surface reaction SiHCl3(ads) → SiHCl2(ads) + Cl(ads) on Co/Si-terminated CoSi(100) initially covered with CO at 3.4 per nm², supercell area of 1.17 nm²
functional: RPBE//rev-vdW-DF2
remark: not checked against measurements; an adsorbed state may be short-lived
reaction energy (each species adsorbed separately): -0.23 eV

Hf(NMe2)4 adsorbed on bare tetragonal SrTiO3(001), SrO-ended, molecular adsorbate, areal density 0.83 nm⁻²
functional: r2SCAN+rVV10
remark: the real surface's reconstruction is left out
deformation energy of the surface: 0.92 eV
deformation energy of the adsorbate: 3.10 eV
interaction energy of the deformed adsorbate and surface: -6.97 eV
nonlocal dispersion term of the adsorption energy: -0.94 eV